{"compound": "Lu2ScSn3O6", "space_group": "C2/m", "method": "MACE-MPA-0 (machine-learned potential)", "remark": "without LO-TO splitting", "ω_max(Γ) [cm⁻¹]": 454}
{"compound": "orthorhombic Cu2GeSe3", "space_group": "Imm2", "method": "rev-vdW-DF2", "formation enthalpy [eV atom⁻¹]": -0.21, "measured": "formation enthalpy = -174.5 kJ/mol (298 K, EMF)"}
{"compound": "ordered Cd0.5Mg0.5S0.75Se0.25", "space_group": "Pmm2, No. 25", "system": "under 1 GPa", "method": "DFT (r2SCAN)", "minimum optical phonon frequency ω_min at the Γ point (imaginary modes negative) [cm⁻¹]": 45.28, "ε_∞ (isotropic average)": 4.694, "long-wavelength refractive index n_∞ averaged over polarisation directions": 2.167}
{"compound": "LaCuGa2Al", "space_group": "Imm2, No. 44", "method": "SevenNet-l3i5 (machine-learned potential)", "remark": "without LO-TO splitting", "ω_max(Γ) [cm⁻¹]": 272}
{"compound": "NaSrP", "space_group": "F-43m, No. 216", "method": "hybrid DFT (HSE06)", "theoretical lowest direct band-gap energy E_dir [eV]": 2.533}
{"compound": "In3O4I", "space_group": "P4/mmm, No. 123", "system": "lattice parameters set to Bi3O4I values", "method": "optB88-vdW", "theoretical band-gap energy [eV]": 0.00}
{"compound": "WCrN", "space_group": "P4/nmm, No. 129", "method": "DFT-LDA", "density of electronic states g(E) within roughly 0.2 eV on either side of the Fermi level [states/eV per atom]": 0.503}
{"compound": "BaPtInSn2", "space_group": "Imm2, No. 44", "method": "rev-vdW-DF2", "formation enthalpy [eV atom⁻¹]": -0.61}
{"compound": "AuAlSe2", "space_group": "P2/c", "method": "SevenNet-0 (machine-learned potential)", "cell volume per atom [Å3/atom]": 22.9}
{"compound": "LaScCu2O4", "space_group": "P-3m1, No. 164", "method": "DFT (PBEsol)", "minimum optical phonon frequency ω_min at the Γ point (imaginary modes negative) [cm⁻¹]": 35.68}
{"compound": "Cs2K2OI2", "space_group": "I4/mmm", "method": "DFT (PBEsol)", "remark": "doubtful", "harmonic mean of the directional hole effective masses [mₑ]": 2.473}
{"compound": "CaCdF4", "space_group": "P4/mmm, No. 123", "method": "PET-OMAD-S (machine-learned potential)", "mixing energy relative to CaF2 and CdF2 in the Fm-3m structure [meV/atom]": 1.050}